wz-AlN:Zn,Ge with 16.7% Zn and 16.7% Ge as percentages of all cation sites, stress-free, single Al32Zn8Ge8N48 special quasirandom structure, lowest-barrier path found without constraints for polarization reversal in 48 formula units by LDA (remark: not checked against measurements) → ferroelectric switching barrier 89.0 meV per formula unit
bare siloxane-reconstructed α-quartz SiO2(0001), etch step (*O)3SiF + HF(g) + HF(g) → (*O)2SiF2 + *OH + HF(g) (HF breaking the Si-O back bond, with a second HF as the proton's relay; once the site has reacted with 1 HF), lateral cell size: 1.44 nm² by transition-state theory on HSE06-D3(BJ)//r²SCAN+rVV10 (remark: r2SCAN+rVV10 missed its lab check on barriers; the products lie above the transition state) → log10 of the forward rate constant (s⁻¹) at 25 °C, starting from the adsorbed reactant -1.7, log10 of the forward rate constant (s⁻¹) at 250 °C, starting from the adsorbed reactant 3.7, log10 of the forward rate constant (s⁻¹) at 600 °C, starting from the adsorbed reactant 6.6